Simulation summary

Q: What does GGA-PBEsol give for monoclinic Al<sub>3</sub>BGaN<sub>8</sub>Sc<sub>3</sub> (No. 6) (remark: doubtful: the cell and its end members may not have kept one structure)?
A: The ΔE<sub>mix</sub> vs. Pm Sc<sub>3</sub>Ga<sub>2</sub>Al<sub>3</sub>N<sub>8</sub> and Pm Sc<sub>3</sub>B<sub>2</sub>Al<sub>3</sub>N<sub>8</sub> is 33.38 meV/atom.